DFT results

Ta$_{3}$Ru$_{4}$Al (P4/mmm) was studied in MACE-MPA-0 (machine-learned potential), where its VRH shear modulus G equals 60.38 GPa, its Hill-averaged Young's modulus equals 167.2 GPa, its elastic modulus C$_{11}$ equals 321.8 GPa, its elastic modulus C$_{12}$ equals 206.6 GPa, its elastic modulus C$_{13}$ equals 220.5 GPa and its elastic modulus C$_{33}$ equals 250.2 GPa.
Within DFT (r2SCAN), CaPdPtGe$_{2}$ (P4/nmm) is found to have a DOS within ~0.2 eV of E$_{F}$ of 0.417 states/eV per atom.
Within DFT (r2SCAN), a neutral F vacancy (VF) (site 1 of 3) in K$_{3}$Ni$_{2}$F$_{7}$ (I4/mmm) (24-atom cell) (remark: not the ground state) is found to have a net spin magnetic moment per cell of 7 μ_B and a maximum local spin moment of 1.766 μ_B.
Within DFT (r2SCAN), a neutral Al vacancy (VAl) (site 2 of 2) in TiTaRu$_{4}$Al$_{2}$ (P4/mmm) (32-atom cell, from the pure elements) is found to have an E$_{form}$ of 5.38 eV.
Within HSE06+D3(BJ), a neutral In vacancy (VIn) (site 4 of 4) in In$_{4}$Se$_{3}$S (R3m) (32-atom cell, from the pure elements) (remark: doubtful: it includes the strain energy of another functional's geometry) is found to have an E$_{form}$ of 3.08 eV.
Pb$_{2}$CdS$_{2}$Se (I4/mmm) was studied in PET-OMat-S (machine-learned potential), where its B$_{0}$ equals 54 GPa.
Within DFT (r2SCAN), a neutral Ta vacancy (VTa) (site 3 of 5) in Ta$_{11}$Nb (C2/m) (36-atom cell) is found to have an average outward relaxation of the first-neighbor shell around the defect of -0.153 Å and a largest displacement of a host atom of 0.181 Å.
A neutral Cd vacancy (VCd) (site 1 of 2) in Cd$_{3}$ZnS$_{2}$Se$_{2}$ (Cmm2) (32-atom cell, from the pure elements) was studied in DFT (PBEsol), where its E$_{form}$ equals 3.47 eV.
MgPbSSe (P-6m2) was studied in SevenNet-0 (machine-learned potential), where its ΔE$_{f}$ equals -0.84 eV atom⁻¹.
Within hybrid DFT (HSE06), Ru2USi2 (I4/mmm) (remark: not the ground state) is found to have a calculated energy band gap of 0.00 eV. In the lab, it shows a band gap of 0 eV (a metal, no gap).
Within DFT (LDA), Ti$_{4}$SiC$_{2}$ (Cmcm) is found to have a ΔE$_{f}$ of -0.88 eV atom⁻¹.
A Se-for-O substitution (SeO) (next to 2 Ba and 4 Sr) in BaSr$_{4}$O$_{5}$ (C2/m) (4% Se) was studied in DD-RSH-CAM, where its calculated maximum bandgap in the neighbourhood of the Fermi energy equals 5.326 eV and its calculated E$_{LUMO}$ − E$_{HOMO}$ equals 5.326 eV.